We ran DFT-r2SCAN on Ni2Pd2Bi3Sb [Pmm2] and found that its ρ is 10.93 g/cc, its decomposition energy ΔE_d (compound minus competing phases) is 48 meV atom⁻¹ and its E_coh is 3.53 eV atom⁻¹.

When β-GaO(OH) is calculated with DFT-r2SCAN, the ionisation energy of a hydrogen-like donor is 36.34 meV, the orbit radius of a donor electron in the hydrogenic model is 16.2 angstrom and the effective static dielectric constant seen by a point charge is 12.1.

We ran r2SCAN+rVV10 on KRaBaPt [P3m1] and found that its volume per atom is 52.8 Å3/atom.

We ran DFT-r2SCAN on ZrNF [Fdd2] and found that its net spin moment is 0.00 μB/atom.

We ran DFT-r2SCAN on MnNiCu [Imm2] and found that its largest atomic magnetic moment is 3.66 Bohr magnetons, its saturation magnetization is 0.00 T, its absolute value of the spin polarization at E_F is 0.0 % and its energy change from FM to the most stable non-FM ordering is -40 meV per magnetic atom.

We ran DFT-r2SCAN on the (110) surface plane of PdCd [P4/mmm] and found that its surface energy γ is 1.17 J/m².

When RbPb2Br5 [I4/mcm] is calculated with r2SCAN+rVV10, the net spin moment is 0.00 μB/atom.

We ran DFT-PBE on antiperovskite La3InC and found that its ρ is 6.25 g/cc, its decomposition energy ΔE_d (compound minus competing phases) is -34 meV atom⁻¹, its E_coh is 4.90 eV atom⁻¹ and its DOS(E_F) is 0.73 per eV per atom.